DFT results

In5Ti2 (P4/mbm), (100) slab, slab thickness = 14.9 Å by v2-sregTM -> work function 3.9 eV
Au7Pd5 (C2/m), (100) slab, slab thickness = 19.3 Å by r²SCAN -> work function 5.2 eV
BaAuSn3 (I4mm), (100) surface, 10.0 Å film by r²SCAN -> work function 3.8 eV
Al3FeSc4 (P4/mmm), (110) slab, slab thickness = 6.8 Å by HSE -> work function 4.1 eV
Ag5Te2Se (C2/c), (010) surface, 13.4 Å film by HSE -> work function 5.5 eV
Mg2BaSi2 (I4/mmm), (100) slab, slab thickness = 11.5 Å by r²SCAN+SOC -> work function 3.2 eV
AlZnCu4 (C2/m), (010) slab, slab thickness = 7.0 Å by DFT-LDA -> work function 4.4 eV
Zn2ZrMg (Fm-3m), (110) slab, slab thickness = 11.5 Å by AM05 -> work function 3.6 eV
CoAuIn3 (P3m1), (11-20) surface, 6.7 Å film by BEEF-vdW -> work function 4.5 eV
L12 titanium trialuminide (Pm-3m), (111) slab, slab thickness = 6.8 Å by HSE -> work function 4.5 eV
RhBa2 (P-3m1), (11-20) slab, slab thickness = 11.1 Å by DFT-LDA -> work function 1.1 eV
ZnAuCa4 (P4/mmm), (110) slab, slab thickness = 10.3 Å by r²SCAN+D3(BJ)-ATM -> work function 2.9 eV
FeCo5Ga6 (Immm), (001) surface, 6.0 Å film by HISS (remark: doubtful) -> work function 4.6 eV
marcasite-type nickel diselenide, (001) slab, slab thickness = 5.4 Å by DFT-LDA -> work function 4.9 eV
Zn3RhCa2 (P6_3/mmc), (10-10) slab, slab thickness = 9.2 Å by r²SCAN+SOC -> work function 2.6 eV
Au2La3As4, (010) slab, ~8 Å thick, indexed on the ordered crystal's axes by HSE12+SOC (remark: doubtful: this k-mesh is coarse for a metal) -> work function 4.0 eV